{"formula": "NaBiSe2", "sg": "Imma, orthorhombic", "xc": "GGA-PBE", "density [g/cm³]": 6.011, "mean distance to the nearest neighbour [Å]": 2.968, "lattice constant a [Å]": 8.406, "lattice constant b [Å]": 12.10, "lattice constant c [Å]": 8.473, "experiment": "NaBiSe2 (NaCl type, disordered cations, Fm-3m): density 6.4 g/cm³ (powder, pycnometer)"}
{"formula": "tetragonal tungsten disilicide", "case": "(001) plane strained biaxially by -3.6%, remaining dimensions unchanged", "xc": "GGA-PBEsol", "density of states within about 0.2 eV of the Fermi level [states/eV per atom]": 0.092, "energy relative to the unstrained cell [meV/atom]": 68.12, "mean in-plane stress, positive in tension [GPa]": -24.50}